{"formula": "BAs", "sg": "F-43m", "case": "Ge on B's site at the B core of the 30° Shockley partial, Burgers vector 1/6⟨112⟩, line along ⟨110⟩, glide plane (111), core structure: glide set, with its core atoms paired along the line, one defect per 13.5 Å of line", "xc": "HSE06 on r2SCAN geometries", "remark": "the same calculation in r2SCAN missed its lab check in Si; includes the potential of a charged line, which depends on the cell", "binding energy to the dislocation (positive = attractive) at a Fermi level 0.12 eV above the VBM [eV]": 1.01, "binding energy to the dislocation (positive = attractive) at a Fermi level 1.16 eV above the VBM [eV]": 1.01}
{"formula": "GaSb", "sg": "F-43m", "case": "substitutional Te on the Sb site at the Sb-core 30° Shockley partial, Burgers vector 1/6⟨112⟩, line along ⟨110⟩, glide plane (111), core structure: glide set, with its core atoms paired along the line, one defect per 17.3 Å of line", "xc": "dielectric-dependent r2SCAN hybrid on r2SCAN geometries", "remark": "the same calculation in r2SCAN missed its lab check in Si; includes the potential of a charged line, which depends on the cell; an electronic state is unsure", "defect–dislocation binding energy at midgap EF, q = -1 at the core and q = +1 in the bulk, positive for attraction [eV]": 0.45}
{"formula": "SiC", "sg": "F-43m", "case": "Ga substituting for Si at the C core of the Lomer edge dislocation, Burgers vector 1/2⟨110⟩, line along ⟨110⟩, glide plane (001), core structure: 5/7 ring, one defect per 12.3 Å of line", "xc": "HSE06 on r2SCAN geometries", "remark": "the same calculation in r2SCAN missed its lab check in Si; the crystal between the cell's cores is strongly sheared", "binding energy to the dislocation (positive = attractive) at a Fermi level 0.34 eV above the VBM [eV]": 1.34, "binding energy to the dislocation (positive = attractive) at a Fermi level 2.18 eV above the VBM [eV]": 1.34}
{"formula": "GaAs", "sg": "F-43m", "case": "Ge on Ga's site at the Ga core of the 90° Shockley partial, Burgers vector 1/6⟨112⟩, line along ⟨110⟩, glide plane (111), core structure: glide set, with the double-period reconstruction, one defect per 16.0 Å of line", "xc": "HSE06 on r2SCAN geometries", "remark": "the same calculation in r2SCAN missed its lab check in Si; includes the potential of a charged line, which depends on the cell", "binding energy to the dislocation (positive = attractive) at a Fermi level 0.45 eV above the VBM [eV]": 0.85, "binding energy to the dislocation (positive = attractive) at a Fermi level 1.19 eV above the VBM [eV]": 0.85}
{"formula": "Si", "sg": "Fd-3m", "case": "Nb on Si's site at the 30° Shockley partial, Burgers vector 1/6⟨112⟩, line along ⟨110⟩, glide plane (111), core structure: glide set, with its core atoms paired along the line, one defect per 15.4 Å of line", "xc": "r2SCAN meta-GGA", "remark": "this method missed its lab check", "segregation energy to the dislocation for charge state 0, sign chosen so that positive means attraction [eV]": 1.27, "segregation energy to the dislocation for charge state +1, sign chosen so that positive means attraction [eV]": 1.37, "segregation energy to the dislocation for charge state -1, sign chosen so that positive means attraction [eV]": 0.94}
{"formula": "Nb", "sg": "Im-3m", "case": "Ga solute substituting for Nb at the 71° mixed dislocation with Burgers vector 1/2⟨111⟩, Burgers vector 1/2⟨111⟩, line along ⟨111⟩, glide plane (110), one defect per 8.5 Å of line", "xc": "r2SCAN on PBEsol geometries", "remark": "this method missed its lab check in other metals", "defect–dislocation binding energy, positive for attraction [eV]": 0.44}
{"formula": "AlAs", "sg": "F-43m", "case": "Si on As's site at the Al core of the 30° Shockley partial, Burgers vector 1/6⟨112⟩, line along ⟨110⟩, glide plane (111), core structure: glide set, with its core atoms paired along the line, one defect per 16.1 Å of line", "xc": "dielectric-dependent r2SCAN hybrid on r2SCAN geometries", "remark": "the same calculation in r2SCAN missed its lab check in Si; includes the potential of a charged line, which depends on the cell", "defect–dislocation binding energy at midgap EF, q = +1 at the core and q = -1 in the bulk, positive for attraction [eV]": 0.41}
{"formula": "InP", "sg": "F-43m", "case": "V_P defect at the 30° Shockley partial with P core, Burgers vector 1/6⟨112⟩, line along ⟨110⟩, glide plane (111), core structure: glide set, with its core atoms paired along the line, one defect per 16.7 Å of line", "xc": "r2SCAN meta-GGA", "remark": "this method missed its lab check in Si; includes the potential of a charged line, which depends on the cell", "defect–dislocation binding energy at midgap EF, q = -1 at the core and q = +1 in the bulk, positive for attraction [eV]": 1.19, "segregation energy to the dislocation for charge state +1, sign chosen so that positive means attraction [eV]": 0.74, "segregation energy to the dislocation for charge state -1, sign chosen so that positive means attraction [eV]": 1.68}